Relaxed structures from a DFT study of As on Si's site at the C core of the 90° Shockley partial in SiC (F-43m)

They can include metastable forms and reference structures, such as a clean host or a free molecule. Learned potentials proposed many of the starting structures, and made any amorphous part.

The defect in the dipole's cell (AsC288Si287, charge -1), relaxed in r2SCAN:
576
Lattice="15.0888 -15.1411 0.0158 16.9147 15.1411 -0.0209 0 0 12.3218" pbc="T T T"
C 8.438 -7.887 0.011
C 13.822 -7.884 0.007
C 19.137 -7.867 0.008
Si 15.607 -7.253 0.009
Si 20.906 -7.247 0.007
C 15.641 -5.365 0.012
C 20.927 -5.38 0.017
Si 22.699 -4.778 0.03
Si 6.599 -4.696 0.008
Si 12.087 -4.718 0.004
Si 17.43 -4.731 0.012
C 22.753 -2.908 0.049
C 27.863 -2.928 0.002
C 6.524 -2.804 0.004
C 12.189 -2.826 0.005
C 17.525 -2.846 0.016
Si 2.877 -2.195 0.007
Si 14.028 -2.2 0.01
Si 19.322 -2.209 0.011
C 2.62 -0.307 0.029
C 14.28 -0.317 0.012
C 19.515 -0.325 0.026
Si 0.815 0.321 -0.001
Si 16.08 0.319 0.005
Si 6.05 0.363 0.017
C 16.269 2.209 0.008
C 21.641 2.171 0.013
C 27.269 2.161 0
C 11.067 2.345 -0.003
Si 18.073 2.839 0.007
Si 12.821 2.895 0.006
C 18.148 4.733 0.006
C 23.54 4.669 0.016
C 12.865 4.761 0.008
Si 25.342 5.321 -0.003
Si 14.628 5.375 0.005
Si 19.945 5.355 0.007
C 9.34 7.244 -0.001
C 14.637 7.252 0.004
C 19.963 7.255 0.001
Si 11.105 7.851 0.017
Si 16.4 7.886 -0.002
Si 21.753 7.885 0.001
C 11.087 9.711 0.04
C 16.366 9.773 -0.01
C 21.73 9.789 -0.008
Si 12.834 10.348 0
Si 18.128 10.409 -0.012
Si 10.908 0.5 0.143
Si 23.497 2.733 0.06
Si 24.516 -2.354 0.161
C 25.052 -0.562 0.654
Si 8.809 0.506 1.169
C 26.579 -0.505 1.303
C 13.058 -12.935 1.539
Si 14.817 -12.294 1.546
C 14.739 -10.405 1.547
C 20.03 -10.366 1.533
Si 11.127 -9.806 1.547
Si 16.506 -9.769 1.548
C 11.127 -7.889 1.545
C 16.49 -7.884 1.549
C 21.775 -7.882 1.543
Si 12.927 -7.255 1.548
Si 18.262 -7.247 1.549
C 7.548 -5.299 1.544
Si 9.365 -4.663 1.508
C 9.406 -2.734 1.451
Si 26.972 -2.343 1.541
Si 11.334 -2.153 1.532
C 22.119 -0.381 1.527
Si 18.695 0.315 1.547
Si 30.198 0.311 1.51
C 3.26 2.23 1.532
C 13.641 2.215 1.548
C 8.444 2.319 1.469
Si 26.261 2.724 1.538
Si 15.419 2.846 1.55
Si 4.981 2.906 1.518
Si 10.196 2.946 1.529
C 15.492 4.734 1.546
C 26.237 4.664 1.531
C 10.217 4.794 1.542
Si 6.696 5.405 1.512
Si 11.988 5.377 1.547
Si 17.271 5.367 1.545
C 17.289 7.259 1.54
C 22.664 7.25 1.543
Si 13.75 7.867 1.545
Si 19.069 7.892 1.539
C 13.721 9.742 1.542
C 19.042 9.788 1.532
Si 15.468 10.391 1.531
Si 20.821 10.431 1.531
C 15.384 12.275 1.518
Si 17.118 12.929 1.519
C 16.906 14.821 1.518
Si 23.546 -7.293 1.554
Si 7.541 -7.234 1.554
C 12.962 -5.355 1.551
C 18.29 -5.368 1.552
C 23.544 -5.45 1.564
Si 25.296 -4.85 1.621
Si 14.769 -4.73 1.553
Si 20.066 -4.748 1.554
C 20.14 -2.868 1.556
C 3.827 -2.813 1.552
C 14.868 -2.839 1.559
Si 21.914 -2.269 1.566
Si 16.684 -2.203 1.555
Si 5.611 -2.144 1.567
C 5.338 -0.256 1.613
C 11.747 -0.302 1.595
C 16.885 -0.317 1.562
Si 3.483 0.344 1.562
Si 13.491 0.325 1.568
C 24.369 2.093 1.631
C 18.934 2.207 1.554
Si 20.769 2.814 1.553
C 20.833 4.72 1.552
Si 22.645 5.323 1.56
C 11.991 7.238 1.554
C 25.274 -3.013 1.705
Si 23.871 0.222 1.854
C 9.086 -0.278 2.896
Si 27.415 0.263 2.931
Si 8.598 -2.105 3.023
C 29.296 -0.338 2.996
C 27.245 2.163 3.044
Si 7.575 2.949 3.018
C 7.578 4.802 3.047
Si 14.475 12.913 3.044
C 15.718 -12.925 3.085
Si 17.465 -12.284 3.092
C 12.05 -10.422 3.083
C 17.395 -10.401 3.088
Si 13.833 -9.782 3.086
Si 19.149 -9.757 3.084
C 8.439 -7.885 3.091
C 13.822 -7.887 3.087
C 19.131 -7.886 3.088
Si 15.607 -7.255 3.088
Si 20.896 -7.27 3.086
Si 10.233 -7.233 3.082
C 15.644 -5.366 3.091
C 20.903 -5.415 3.093
C 10.254 -5.304 3.071
Si 22.671 -4.845 3.097
Si 12.078 -4.705 3.091
Si 17.431 -4.732 3.092
Si 6.651 -4.638 3.091
C 22.673 -3.022 3.098
C 27.862 -2.911 3.085
C 12.158 -2.807 3.103
C 17.528 -2.847 3.094
C 6.645 -2.669 3.091
Si 2.871 -2.198 3.086
Si 14.017 -2.192 3.102
Si 19.321 -2.22 3.093
C 2.632 -0.306 3.086
C 14.273 -0.309 3.129
C 19.521 -0.332 3.087
Si 0.834 0.324 3.068
Si 10.857 0.345 3.097
Si 16.076 0.324 3.112
Si 21.32 0.266 3.054
C 11.009 2.235 3.065
C 16.27 2.213 3.094
C 21.644 2.16 3.108
C 5.82 2.353 3.07
Si 18.072 2.845 3.091
Si 29.033 2.818 3.05
Si 12.785 2.85 3.082
C 12.844 4.729 3.086
C 18.15 4.74 3.087
C 23.54 4.679 3.117
Si 25.346 5.326 3.078
Si 9.341 5.399 3.078
Si 14.617 5.358 3.085
Si 19.948 5.364 3.088
C 9.339 7.25 3.087
C 14.631 7.239 3.083
C 19.972 7.27 3.08
Si 11.11 7.839 3.1
Si 16.397 7.88 3.08
Si 21.768 7.905 3.08
C 11.099 9.687 3.121
C 16.365 9.767 3.072
C 21.762 9.83 3.071
Si 12.833 10.351 3.085
Si 18.127 10.406 3.07
C 18.033 12.295 3.06
Si 24.357 -2.357 3.249
Si 6.013 0.503 3.216
Si 23.523 2.75 3.169
C 23.841 -0.519 3.705
Si 8.103 0.511 4.254
C 22.306 -0.499 4.428
C 26.76 -0.386 4.493
C 13.041 -12.939 4.612
Si 14.809 -12.3 4.623
C 14.734 -10.409 4.627
C 20.028 -10.362 4.634
Si 11.148 -9.782 4.624
Si 16.504 -9.772 4.628
C 11.139 -7.873 4.621
C 16.489 -7.886 4.629
C 21.778 -7.878 4.627
Si 18.26 -7.251 4.628
Si 23.548 -7.281 4.642
Si 7.54 -7.232 4.632
Si 12.935 -7.248 4.626
C 12.97 -5.353 4.626
C 18.288 -5.373 4.632
C 23.547 -5.429 4.649
C 7.547 -5.301 4.63
Si 20.064 -4.761 4.633
Si 9.362 -4.664 4.623
Si 14.776 -4.729 4.631
C 20.137 -2.889 4.634
C 3.809 -2.831 4.621
C 14.882 -2.841 4.634
C 9.398 -2.736 4.622
Si 21.912 -2.326 4.624
Si 26.97 -2.278 4.607
Si 16.698 -2.203 4.637
Si 5.575 -2.145 4.628
C 16.925 -0.317 4.64
Si 3.421 0.336 4.646
Si 18.731 0.316 4.63
Si 30.164 0.307 4.559
C 3.253 2.23 4.622
C 13.627 2.22 4.631
C 18.937 2.208 4.632
C 8.434 2.321 4.554
Si 15.414 2.846 4.63
Si 20.766 2.82 4.632
Si 26.337 2.805 4.618
Si 4.977 2.912 4.622
Si 10.19 2.901 4.604
C 15.488 4.734 4.628
C 20.833 4.724 4.629
C 26.278 4.712 4.611
C 10.213 4.765 4.614
Si 22.641 5.342 4.639
Si 6.697 5.404 4.598
Si 11.983 5.363 4.628
Si 17.27 5.366 4.627
C 11.991 7.223 4.634
C 17.287 7.257 4.622
C 22.661 7.261 4.623
Si 13.75 7.861 4.623
Si 19.067 7.888 4.62
C 13.724 9.733 4.617
C 19.037 9.781 4.611
Si 15.467 10.393 4.609
Si 20.815 10.421 4.611
C 15.381 12.283 4.59
Si 17.117 12.931 4.595
C 16.899 14.824 4.577
Si 25.308 -4.835 4.671
C 25.29 -2.987 4.707
Si 11.29 -2.155 4.658
C 5.164 -0.282 4.683
C 11.562 -0.27 4.704
Si 13.422 0.339 4.662
C 24.558 2.141 4.71
Si 25.01 0.248 4.89
C 7.824 -0.284 5.964
Si 27.583 0.257 6.034
C 27.864 -2.928 6.14
Si 8.318 -2.138 6.096
C 19.631 -0.333 6.125
C 29.377 -0.342 6.108
Si 21.516 0.263 6.089
C 21.684 2.165 6.142
C 27.27 2.155 6.142
C 5.871 2.258 6.147
Si 29.042 2.827 6.143
Si 7.585 2.937 6.106
C 7.576 4.792 6.133
C 18.034 12.299 6.142
Si 14.48 12.904 6.128
C 15.708 -12.926 6.167
Si 17.456 -12.283 6.172
C 12.054 -10.415 6.165
C 17.394 -10.396 6.17
Si 13.836 -9.778 6.168
Si 19.147 -9.738 6.166
C 8.441 -7.88 6.172
C 13.824 -7.883 6.168
C 19.138 -7.866 6.169
Si 15.61 -7.252 6.171
Si 10.24 -7.241 6.162
Si 20.908 -7.247 6.168
C 15.647 -5.362 6.173
C 20.931 -5.376 6.175
C 10.27 -5.328 6.151
Si 22.705 -4.777 6.191
Si 6.599 -4.695 6.17
Si 12.09 -4.716 6.166
Si 17.437 -4.729 6.174
C 22.761 -2.896 6.19
C 6.524 -2.803 6.167
C 12.191 -2.824 6.167
C 17.542 -2.842 6.175
Si 2.876 -2.195 6.169
Si 14.032 -2.198 6.174
Si 19.348 -2.215 6.173
C 2.618 -0.307 6.192
C 14.284 -0.314 6.176
Si 0.812 0.321 6.162
Si 16.087 0.322 6.171
Si 6.05 0.363 6.179
C 16.27 2.212 6.171
C 11.065 2.345 6.16
Si 18.075 2.842 6.17
Si 23.538 2.763 6.196
Si 12.819 2.897 6.169
C 18.149 4.735 6.168
C 23.545 4.69 6.172
C 12.864 4.761 6.171
Si 25.349 5.331 6.155
Si 9.342 5.389 6.154
Si 14.626 5.376 6.169
Si 19.946 5.354 6.169
C 9.339 7.243 6.164
C 14.636 7.253 6.167
C 19.964 7.255 6.162
Si 11.109 7.84 6.173
Si 16.399 7.888 6.161
Si 21.753 7.887 6.163
C 11.095 9.69 6.186
C 16.365 9.774 6.153
C 21.73 9.79 6.154
Si 12.834 10.347 6.152
Si 18.128 10.41 6.151
Si 24.54 -2.334 6.291
Si 10.906 0.501 6.307
C 25.089 -0.514 6.637
Si 8.808 0.507 7.332
C 26.621 -0.51 7.399
C 9.407 -2.733 7.612
C 8.444 2.32 7.632
C 13.049 -12.938 7.698
Si 14.81 -12.297 7.707
C 14.737 -10.406 7.708
C 20.03 -10.363 7.695
Si 11.129 -9.807 7.707
Si 16.506 -9.768 7.71
C 11.13 -7.887 7.705
C 16.493 -7.882 7.71
C 21.775 -7.876 7.705
Si 12.929 -7.254 7.709
Si 23.544 -7.282 7.719
Si 7.543 -7.232 7.715
Si 18.266 -7.242 7.711
C 12.966 -5.353 7.712
C 18.3 -5.362 7.714
C 23.543 -5.435 7.729
C 7.549 -5.298 7.706
Si 9.366 -4.662 7.669
Si 14.774 -4.728 7.714
Si 20.079 -4.735 7.718
C 20.17 -2.855 7.717
C 3.826 -2.813 7.714
C 14.879 -2.837 7.718
Si 26.975 -2.339 7.679
Si 11.335 -2.152 7.693
Si 16.702 -2.201 7.716
Si 21.958 -2.239 7.737
Si 5.609 -2.143 7.729
C 22.201 -0.355 7.686
C 16.932 -0.316 7.702
Si 3.48 0.345 7.724
Si 13.493 0.327 7.729
Si 18.772 0.308 7.69
Si 30.169 0.306 7.666
C 3.259 2.231 7.694
C 13.641 2.218 7.71
C 18.956 2.201 7.702
Si 26.261 2.724 7.688
Si 15.421 2.848 7.712
Si 20.793 2.798 7.708
Si 4.98 2.908 7.679
Si 10.195 2.948 7.692
C 15.492 4.736 7.708
C 20.843 4.71 7.705
C 26.244 4.667 7.688
C 10.217 4.795 7.705
Si 22.65 5.328 7.717
Si 6.695 5.409 7.674
Si 11.987 5.379 7.71
Si 17.272 5.367 7.707
C 11.989 7.239 7.717
C 17.289 7.259 7.702
C 22.665 7.253 7.704
Si 13.747 7.872 7.707
Si 19.069 7.891 7.7
C 13.716 9.747 7.702
C 19.041 9.788 7.694
Si 15.463 10.395 7.692
Si 20.82 10.431 7.693
C 15.375 12.279 7.676
Si 17.11 12.931 7.679
C 16.889 14.821 7.675
Si 25.306 -4.863 7.755
C 25.301 -3.051 7.796
C 5.336 -0.256 7.775
C 11.749 -0.3 7.756
C 24.383 2.126 7.763
Si 24.003 0.241 7.9
C 9.086 -0.277 9.058
Si 27.346 0.233 9.093
C 15.714 -12.926 9.246
C 12.044 -10.431 9.244
C 17.396 -10.398 9.249
Si 13.83 -9.787 9.247
Si 19.151 -9.751 9.245
C 13.822 -7.89 9.248
C 19.137 -7.878 9.25
Si 15.608 -7.255 9.25
Si 20.903 -7.252 9.249
Si 10.234 -7.234 9.242
C 10.255 -5.304 9.232
C 27.85 -2.902 9.247
Si 2.867 -2.197 9.246
Si 8.598 -2.104 9.184
C 2.624 -0.306 9.246
C 19.559 -0.329 9.238
C 29.277 -0.339 9.164
Si 0.821 0.323 9.228
C 27.225 2.146 9.205
C 11.01 2.236 9.226
C 16.279 2.211 9.248
C 5.82 2.354 9.231
Si 18.084 2.837 9.246
Si 29.02 2.802 9.211
Si 12.786 2.853 9.244
Si 7.575 2.952 9.18
C 12.844 4.732 9.249
C 18.155 4.734 9.244
C 7.578 4.805 9.208
Si 25.349 5.322 9.236
Si 9.341 5.404 9.239
Si 14.616 5.361 9.247
Si 19.954 5.356 9.245
C 14.629 7.242 9.245
C 9.338 7.256 9.248
C 19.975 7.265 9.239
Si 16.395 7.882 9.241
Si 21.769 7.903 9.241
C 16.361 9.77 9.233
C 21.762 9.829 9.233
Si 12.826 10.36 9.246
Si 18.124 10.407 9.231
C 18.028 12.296 9.22
Si 14.466 12.92 9.206
Si 17.463 -12.283 9.253
C 8.441 -7.887 9.252
C 15.647 -5.366 9.251
C 20.919 -5.391 9.258
Si 22.685 -4.786 9.268
Si 12.079 -4.705 9.251
Si 17.438 -4.728 9.254
Si 6.651 -4.639 9.252
C 22.728 -2.943 9.278
C 12.161 -2.807 9.262
C 17.541 -2.844 9.254
C 6.645 -2.67 9.252
Si 24.477 -2.34 9.33
Si 14.022 -2.192 9.259
Si 19.346 -2.21 9.263
C 14.286 -0.309 9.28
Si 10.858 0.346 9.258
Si 16.098 0.321 9.258
Si 21.41 0.26 9.292
C 21.659 2.169 9.27
Si 23.51 2.753 9.296
C 23.545 4.68 9.276
Si 11.108 7.848 9.263
C 11.093 9.697 9.282
C 24.598 -0.557 9.368
Si 6.013 0.504 9.377
Si 8.103 0.512 10.414
Si 30.147 0.303 10.723
C 8.435 2.322 10.714
C 16.892 14.824 10.742
C 13.033 -12.942 10.777
Si 14.804 -12.303 10.784
C 14.733 -10.411 10.788
C 20.029 -10.359 10.794
Si 11.145 -9.788 10.785
Si 16.502 -9.772 10.789
C 11.136 -7.878 10.781
C 16.489 -7.886 10.791
C 21.779 -7.873 10.788
Si 12.933 -7.251 10.786
Si 23.548 -7.27 10.801
Si 7.54 -7.236 10.793
Si 18.261 -7.247 10.79
C 12.969 -5.355 10.786
C 18.29 -5.371 10.795
C 23.548 -5.416 10.812
C 7.547 -5.303 10.791
Si 25.305 -4.816 10.84
Si 9.362 -4.666 10.784
Si 14.774 -4.73 10.79
Si 20.067 -4.742 10.798
C 20.15 -2.882 10.806
C 3.808 -2.832 10.781
C 14.88 -2.843 10.792
C 9.399 -2.737 10.782
Si 26.98 -2.277 10.792
Si 11.291 -2.156 10.816
Si 16.697 -2.204 10.792
Si 21.934 -2.229 10.817
Si 5.575 -2.145 10.788
C 22.084 -0.429 10.82
C 26.846 -0.378 10.761
C 5.163 -0.282 10.842
C 16.922 -0.32 10.793
Si 3.419 0.336 10.805
Si 13.429 0.337 10.816
Si 18.733 0.308 10.788
C 3.253 2.231 10.782
C 13.63 2.219 10.788
C 18.94 2.204 10.79
Si 15.419 2.843 10.786
Si 20.768 2.816 10.797
Si 26.343 2.794 10.78
Si 4.977 2.914 10.782
Si 10.191 2.902 10.764
C 15.49 4.732 10.786
C 20.832 4.723 10.79
C 26.272 4.701 10.775
C 10.213 4.767 10.774
Si 22.64 5.333 10.8
Si 6.698 5.409 10.759
Si 11.982 5.369 10.79
Si 17.272 5.363 10.784
C 11.988 7.233 10.798
C 17.288 7.255 10.78
C 22.662 7.256 10.785
Si 13.748 7.866 10.785
Si 19.068 7.886 10.779
C 13.719 9.739 10.78
C 19.037 9.78 10.77
Si 15.463 10.396 10.771
Si 20.814 10.421 10.771
C 15.373 12.285 10.755
Si 17.111 12.932 10.757
C 25.292 -2.965 10.888
C 11.566 -0.271 10.861
C 24.534 2.16 10.862
As 24.932 0.196 10.988
C 7.824 -0.284 12.123
C 15.709 -12.926 12.327
Si 17.457 -12.283 12.332
C 12.053 -10.414 12.328
C 17.394 -10.396 12.33
Si 13.835 -9.778 12.33
Si 19.147 -9.739 12.327
Si 10.237 -7.245 12.323
C 10.268 -5.331 12.312
Si 8.318 -2.138 12.255
C 29.39 -0.343 12.3
Si 21.367 0.262 12.287
Si 27.606 0.273 12.268
C 5.872 2.258 12.306
Si 29.044 2.831 12.309
Si 7.585 2.937 12.266
C 7.577 4.792 12.292
Si 9.342 5.39 12.312
C 18.035 12.298 12.301
Si 14.482 12.904 12.302
